According to DD-PBE0 + transition-state theory with r2SCAN prefactors, an O vacancy in amorphous InGaZnO4 (cooled at 270 K/ps) (mean over sites) (remark: a learned potential made the glass; not checked against measurements; in r2SCAN it would probably ionise first at most sites; a larger cell would probably lower r2SCAN's barrier at most sites) has a log10 of the vacancy hop rate (s⁻¹), lowest-barrier hop, charge state 0, 100 °C of -8.1, a log10 of the vacancy hop rate (s⁻¹), lowest-barrier hop, charge state 0, 250 °C of -1.7 and a log10 of the vacancy hop rate (s⁻¹), lowest-barrier hop, charge state 0, 400 °C of 1.8.

According to DD-PBE0 + transition-state theory with r2SCAN prefactors, interstitial H in amorphous In-Zn oxide (In:Zn = 1:3) (mean over sites) (remark: a learned potential made the glass; not checked against measurements) has a common logarithm of the proton jump frequency in s⁻¹ from one O to another over the lowest barrier, charge state +1, at 100 °C of 5.6, a common logarithm of the proton jump frequency in s⁻¹ from one O to another over the lowest barrier, charge state +1, at 250 °C of 7.7 and a common logarithm of the proton jump frequency in s⁻¹ from one O to another over the lowest barrier, charge state +1, at 400 °C of 8.9.